Computed values

[RPBE//r2SCAN+rVV10] β-Si3N4 (0001) surface with NH2 and NH densities of 6.0 and 6.0 nm⁻², respectively, reaction N-SiH2Cl* + H → N-SiH2* + HCl (ligand's removal by a hydrogen atom; following N-H* + SiH2Cl2 → N-SiH2Cl* + HCl; the grafted Si is bonded to one NH of the surface), 1.50 nm² surface cell (remark: not checked against measurements; a lower path may exist): activation barrier relative to the adsorbed state = 0.41 eV, E_TS relative to separated reactants = 0.51 eV, energy barrier of the reverse surface reaction, from adsorbed products = 0.40 eV, max(E_j − E_i) over all states i and later states j of the reaction path, including the desorbed state = 0.51 eV
[DFT-r2SCAN] amorphous oxide with a metal composition of In:Ga:Zn = 2:3:1, Ga atom (bonded to 4 O; 2.41 Å from the defect) at interstitial H (charge -1; as a hydroxyl; nearest metals Ga at 2.4 Å, Ga at 2.8 Å, Zn at 2.8 Å, In at 2.9 Å and In at 3.1 Å) (remark: such values missed their lab check; a learned potential made the glass; it may ionize in a larger cell; metals trap two of the electrons, and in HSE06 such forms are almost never as stable as charge +1; includes a lasting rearrangement of the glass): C_Q (e²qQ/h) of ⁷¹Ga = 14.8 MHz, electric field gradient asymmetry parameter = 0.30
[DFT-HSE06] MgO [Fm-3m], Zr on Mg's site, net spin 0 μB at charge +2 and 1 μB at charge +1 (remark: such values missed their lab check): luminescence band width at 0 K for capture of a hole by the defect with charge +1 = 0.75 eV
[DFT-r2SCAN] interstitial H near the interface of Si3N4 on the polar faces of GaN, 1.0 Å into amorphous Si3N4 from interface 1 (Ga face, (0001), of GaN against Si3N4), bonded to 1 N at charge +1 and to 1 Si at charge -1, E_F at the GaN VBM, vs. H2 molecules (remark: one site in one model; not checked against measurements): formation energy (q = +1) = -2.02 eV